Within r2SCAN meta-GGA, HfGa2 [I41/amd] is found to have a mean Bader basin volume V_Bader of Hf of 15.2 Å^3 and a mean Bader basin volume V_Bader of Ga of 18.2 Å^3.

C2H6O2S [Cmcm] was studied in r2SCAN+rVV10, where its mean Bader basin volume V_Bader of C equals 10.8 Å^3, its mean Bader basin volume V_Bader of H equals 5.5 Å^3, its mean Bader basin volume V_Bader of O equals 18.0 Å^3 and its mean Bader basin volume V_Bader of S equals 6.9 Å^3.

Within r2SCAN+U, orthorhombic CsSrVF₆ [Imma, No. 74] is found to have a mean Bader basin volume V_Bader of Cs of 36.1 Å^3, a mean Bader basin volume V_Bader of Sr of 17.0 Å^3, a mean Bader basin volume V_Bader of V of 7.9 Å^3 and a mean Bader basin volume V_Bader of F of 16.1 Å^3.

orthorhombic CaRhIr₂B₂ [Cmmm, No. 65] was studied in r2SCAN meta-GGA, where its mean Bader basin volume V_Bader of Ca equals 12.1 Å^3, its mean Bader basin volume V_Bader of Rh equals 16.3 Å^3, its mean Bader basin volume V_Bader of Ir equals 18.3 Å^3 and its mean Bader basin volume V_Bader of B equals 7.0 Å^3.

Within r2SCAN meta-GGA, orthorhombic W₂RhIr [Pmm2, No. 25] is found to have a mean Bader basin volume V_Bader of W of 13.5 Å^3, a mean Bader basin volume V_Bader of Rh of 15.1 Å^3 and a mean Bader basin volume V_Bader of Ir of 16.9 Å^3.

monoclinic Ag₅PdSe₅ [C2/m, No. 12] was studied in r2SCAN meta-GGA, where its mean Bader basin volume V_Bader of Ag equals 20.4 Å^3, its mean Bader basin volume V_Bader of Pd equals 16.0 Å^3 and its mean Bader basin volume V_Bader of Se equals 23.1 Å^3.

cubic Y₃Os₄Ge₁₃ [Pm3̄n, No. 223] was studied in r2SCAN meta-GGA, where its mean Bader basin volume V_Bader of Y equals 15.1 Å^3, its mean Bader basin volume V_Bader of Os equals 20.7 Å^3 and its mean Bader basin volume V_Bader of Ge equals 18.5 Å^3.

Within r2SCAN meta-GGA, rhombohedral Pd₆Al [R3̄m, No. 166] is found to have a mean Bader basin volume V_Bader of Pd of 16.1 Å^3 and a mean Bader basin volume V_Bader of Al of 6.9 Å^3.

Within r2SCAN meta-GGA, ScCoRuIn [F-43m] is found to have a mean Bader basin volume V_Bader of Sc of 10.1 Å^3, a mean Bader basin volume V_Bader of Co of 15.5 Å^3, a mean Bader basin volume V_Bader of Ru of 21.2 Å^3 and a mean Bader basin volume V_Bader of In of 17.3 Å^3.

Within r2SCAN meta-GGA, Fe5Co3 [C2] is found to have a mean Bader basin volume V_Bader of Fe of 11.2 Å^3 and a mean Bader basin volume V_Bader of Co of 11.8 Å^3.

tetragonal Ti₂V₂Al [I4/mmm, No. 139] was studied in r2SCAN meta-GGA, where its mean Bader basin volume V_Bader of Ti equals 12.7 Å^3, its mean Bader basin volume V_Bader of V equals 15.6 Å^3 and its mean Bader basin volume V_Bader of Al equals 20.4 Å^3.

monoclinic CaI₂·2H₂O [C2/m, No. 12] was studied in r2SCAN+rVV10, where its mean Bader basin volume V_Bader of Ca equals 13.6 Å^3, its mean Bader basin volume V_Bader of O equals 21.7 Å^3, its mean Bader basin volume V_Bader of H equals 2.6 Å^3 and its mean Bader basin volume V_Bader of I equals 54.5 Å^3.

Within r2SCAN+rVV10, orthorhombic AgTeSe₂ [Pmn2₁, No. 31] is found to have a mean Bader basin volume V_Bader of Ag of 22.2 Å^3, a mean Bader basin volume V_Bader of Te of 28.6 Å^3 and a mean Bader basin volume V_Bader of Se of 28.0 Å^3.

Within r2SCAN+rVV10, KOsH2Br8 [P-1] is found to have a mean Bader basin volume V_Bader of K of 22.7 Å^3, a mean Bader basin volume V_Bader of Os of 14.8 Å^3, a mean Bader basin volume V_Bader of H of 4.7 Å^3 and a mean Bader basin volume V_Bader of Br of 35.8 Å^3.

Within r2SCAN meta-GGA, monoclinic Ca₂LaRuC₄ [C2/m, No. 12] is found to have a mean Bader basin volume V_Bader of Ca of 13.9 Å^3, a mean Bader basin volume V_Bader of La of 21.0 Å^3, a mean Bader basin volume V_Bader of Ru of 21.5 Å^3 and a mean Bader basin volume V_Bader of C of 16.2 Å^3.

Within r2SCAN+rVV10, YScSe3 [C2/m] is found to have a mean Bader basin volume V_Bader of Y of 14.8 Å^3, a mean Bader basin volume V_Bader of Sc of 10.9 Å^3 and a mean Bader basin volume V_Bader of Se of 34.5 Å^3.

orthorhombic Cu₃O₂(SeO₄) [Cmcm, No. 63] was studied in r2SCAN+U, where its mean Bader basin volume V_Bader of Cu equals 11.1 Å^3, its mean Bader basin volume V_Bader of Se equals 8.8 Å^3 and its mean Bader basin volume V_Bader of O equals 14.1 Å^3.

Within r2SCAN meta-GGA, monoclinic SrAuIn₂ [P2₁/m, No. 11] is found to have a mean Bader basin volume V_Bader of Sr of 21.5 Å^3, a mean Bader basin volume V_Bader of Au of 28.8 Å^3 and a mean Bader basin volume V_Bader of In of 30.1 Å^3.

Within r2SCAN meta-GGA, trigonal CaNiIO₆ [P312, No. 149] is found to have a mean Bader basin volume V_Bader of Ca of 12.3 Å^3, a mean Bader basin volume V_Bader of Ni of 7.5 Å^3, a mean Bader basin volume V_Bader of I of 8.5 Å^3 and a mean Bader basin volume V_Bader of O of 13.8 Å^3.

Within r2SCAN+U, rhombohedral LaCeAl₂O₆ [R32, No. 155] is found to have a mean Bader basin volume V_Bader of La of 16.4 Å^3, a mean Bader basin volume V_Bader of Ce of 16.1 Å^3, a mean Bader basin volume V_Bader of Al of 3.1 Å^3 and a mean Bader basin volume V_Bader of O of 11.6 Å^3.

monoclinic Na₃CeRh₂Se₆ [C2/m, No. 12] was studied in r2SCAN meta-GGA, where its mean Bader basin volume V_Bader of Na equals 9.8 Å^3, its mean Bader basin volume V_Bader of Ce equals 20.3 Å^3, its mean Bader basin volume V_Bader of Rh equals 16.0 Å^3 and its mean Bader basin volume V_Bader of Se equals 31.2 Å^3.

Within r2SCAN meta-GGA, HfTi2NiPd3As4 [Pm] is found to have a mean Bader basin volume V_Bader of Hf of 13.4 Å^3, a mean Bader basin volume V_Bader of Ti of 10.6 Å^3, a mean Bader basin volume V_Bader of Ni of 12.9 Å^3, a mean Bader basin volume V_Bader of Pd of 17.7 Å^3 and a mean Bader basin volume V_Bader of As of 20.4 Å^3.

Within r2SCAN+rVV10, Rb(NH3)2Se [C2/c] is found to have a mean Bader basin volume V_Bader of Rb of 29.0 Å^3, a mean Bader basin volume V_Bader of N of 19.5 Å^3, a mean Bader basin volume V_Bader of H of 4.3 Å^3 and a mean Bader basin volume V_Bader of Se of 36.7 Å^3.

orthorhombic ThRe₄P₂ [Cmmm, No. 65] was studied in r2SCAN meta-GGA, where its mean Bader basin volume V_Bader of Th equals 20.1 Å^3, its mean Bader basin volume V_Bader of Re equals 15.5 Å^3 and its mean Bader basin volume V_Bader of P equals 15.7 Å^3.

Within r2SCAN meta-GGA, La4ScMg5 [P4/mmm] is found to have a mean Bader basin volume V_Bader of La of 32.6 Å^3, a mean Bader basin volume V_Bader of Sc of 20.8 Å^3 and a mean Bader basin volume V_Bader of Mg of 29.3 Å^3.

monoclinic La₃NiGa₃ [C2/m, No. 12] was studied in r2SCAN meta-GGA, where its mean Bader basin volume V_Bader of La equals 25.5 Å^3, its mean Bader basin volume V_Bader of Ni equals 19.3 Å^3 and its mean Bader basin volume V_Bader of Ga equals 25.6 Å^3.

Within r2SCAN meta-GGA, orthorhombic La₂Mg₅ [Ibam, No. 72] is found to have a mean Bader basin volume V_Bader of La of 33.4 Å^3 and a mean Bader basin volume V_Bader of Mg of 26.6 Å^3.

tetragonal Mg₁₂In₃Ga [P4/mmm, No. 123] was studied in r2SCAN meta-GGA, where its mean Bader basin volume V_Bader of Mg equals 10.9 Å^3, its mean Bader basin volume V_Bader of In equals 55.2 Å^3 and its mean Bader basin volume V_Bader of Ga equals 51.1 Å^3.

Within r2SCAN+U, Rb2Pu3OsO12 [P-1] is found to have a mean Bader basin volume V_Bader of Rb of 26.2 Å^3, a mean Bader basin volume V_Bader of Pu of 15.2 Å^3, a mean Bader basin volume V_Bader of Os of 9.5 Å^3 and a mean Bader basin volume V_Bader of O of 14.3 Å^3.

monoclinic CrTa₂Se₆ [C2/m, No. 12] was studied in r2SCAN+rVV10, where its mean Bader basin volume V_Bader of Cr equals 10.3 Å^3, its mean Bader basin volume V_Bader of Ta equals 13.3 Å^3 and its mean Bader basin volume V_Bader of Se equals 27.9 Å^3.

Ca2Pd4InSi3 [P-4m2] was studied in r2SCAN meta-GGA, where its mean Bader basin volume V_Bader of Ca equals 13.6 Å^3, its mean Bader basin volume V_Bader of Pd equals 22.0 Å^3, its mean Bader basin volume V_Bader of In equals 19.1 Å^3 and its mean Bader basin volume V_Bader of Si equals 17.0 Å^3.

Within r2SCAN+rVV10, orthorhombic Ca₅In₂As₆ [Pbam, No. 55] is found to have a mean Bader basin volume V_Bader of Ca of 14.3 Å^3, a mean Bader basin volume V_Bader of In of 22.2 Å^3 and a mean Bader basin volume V_Bader of As of 34.9 Å^3.